r²SCAN predicts that the (010) surface of AuAg4Al (Cmmm) (18.8 Å film) has an E_surf of 1.11 J m-2. HSE12s predicts that the (110) surface of Zr2PdAl (P4/mmm) (8.5 Å film) (remark: doubtful: it includes the strain energy of another functional's geometry) has an E_surf of 1.67 J m-2. HSE06 gives the (001) surface of Ag2PO4 (Fddd) (11.8 Å film) (remark: doubtful: it includes the strain energy of another functional's geometry) an E_surf of 0.61 J m-2. r²SCAN predicts that a ZrRh8Sb2(001) slab (Immm) (12.1 Å film) has an E_surf of 1.79 J m-2. AM05 gives a LaZnSi(110) slab (I41md) (6.0 Å film) (remark: doubtful: it includes the strain energy of another functional's geometry) an E_surf of 1.30 J m-2. HSE06 predicts that a Ti3MoNi2(110) slab (P4/mmm) (6.6 Å film) (remark: doubtful: it includes the strain energy of another functional's geometry) has an E_surf of 2.16 J m-2. GGA-PBEsol gives a Cd2HgS2Se(100) slab (Cmc21) (12.6 Å film) an E_surf of 0.37 J m-2. MACE-MPA-0 (machine-learned potential) gives a La5Cu4Zn(110) slab (P4/mmm) (5.1 Å film) an E_surf of 0.62 J m-2. r2SCAN+SOC gives a SrInClBr2(010) slab (P21/m) (9.4 Å film) an E_surf of 0.21 J m-2. GGA-PBEsol gives a ScTi2Sb(010) slab (Cmcm) (9.8 Å film) an E_surf of 1.11 J m-2. HSE06 predicts that the (100) surface of La3Mn2N5 (Immm) (5.4 Å film) (remark: not the ground state; doubtful: it includes the strain energy of another functional's geometry) has an E_surf of 1.61 J m-2. HISS gives the (110) surface of Nb5Mn (P4/mmm) (9.0 Å film) (remark: doubtful: it includes the strain energy of another functional's geometry) an E_surf of 2.64 J m-2. r2SCAN+SOC predicts that a SrCa2Zn2(100) slab (I4/mmm) (4.9 Å film) (remark: doubtful: it includes the strain energy of another functional's geometry) has an E_surf of 0.43 J m-2. r²SCAN gives the (010) surface of CuP4 (P21/c) (7.3 Å film) an E_surf of 0.68 J m-2. SevenNet-l3i5 (machine-learned potential) predicts that a HfFeRhAl(110) slab (F-43m) (6.5 Å film) has an E_surf of 1.86 J m-2. vdW-DF3-opt1 gives a CaPb2Te3(010) slab (Immm) (6.4 Å film) (remark: doubtful: it includes the strain energy of another functional's geometry) an E_surf of 0.31 J m-2. HSE06 gives the (0001) surface of Co2GaGe2 (P-3m1) (14.1 Å film) (remark: doubtful: it includes the strain energy of another functional's geometry) an E_surf of 1.34 J m-2. PET-OMat-S (machine-learned potential) gives a Pt4Cu5(001) slab (I4/mmm) (7.6 Å film) an E_surf of 1.78 J m-2. MACE-MPA-0 (machine-learned potential) gives an AgInTe2(11-20) slab (P3m1) (6.8 Å film) an E_surf of 0.17 J m-2. GGA-PBEsol gives a BaCa2Mg2Sn2(10-11) slab (R-3m) (13.0 Å film) an E_surf of 0.80 J m-2. MACE-MPA-0 (machine-learned potential) predicts that the (001) surface of Ca2LaSbO6 (P21/c) (12.3 Å film) (remark: doubtful: the cells may differ in a second way, such as a distortion that only some of them made, so their differences needn't come from the stated change) has an E_surf of 1.34 J m-2. HSE06 gives the (10-10) surface of Pd2NiAu (R-3m) (4.0 Å film) (remark: doubtful: it includes the strain energy of another functional's geometry) an E_surf of 1.43 J m-2. HSE06 predicts that a PtAs(10-10) slab (P63/mmc) (13.4 Å film) (remark: doubtful: it includes the strain energy of another functional's geometry) has an E_surf of 0.58 J m-2. HSE06 gives an ordered Hg0.5Zn0.5Te(110) slab (I-42d) (11.1 Å film) an E_surf of 0.20 J m-2. r²SCAN gives a LaRuSn3(100) slab (I4mm) (9.5 Å film) an E_surf of 0.94 J m-2. r²SCAN predicts that a TiPdIn(10-10) slab (P-62m) (17.6 Å film) (remark: doubtful) has an E_surf of 1.51 J m-2. r2SCAN+rVV10 predicts that the (010) surface of YScMn2CSi2 (Cm) (5.5 Å film) has an E_surf of 2.18 J m-2. r²SCAN predicts that an In2AlBSb4(010) slab (Cm) (6.4 Å film) has an E_surf of 0.44 J m-2. r2SCAN+rVV10 predicts that the (110) surface of Ti3Co2 (P4/mmm) (6.2 Å film) (remark: doubtful: it includes the strain energy of another functional's geometry) has an E_surf of 2.40 J m-2. PET-OMat-S (machine-learned potential) predicts that a Ga2SnTe(110) slab (I-42d) (8.7 Å film) has an E_surf of 0.37 J m-2. SevenNet-0 (machine-learned potential) predicts that a Mg6Pt2Ag(10-11) slab (P-3m1) (3.6 Å film) has an E_surf of 0.82 J m-2. HISS gives the (10-11) surface of Li4BaAs2 (R-3m) (11.4 Å film) (remark: doubtful: it includes the strain energy of another functional's geometry) an E_surf of 0.50 J m-2.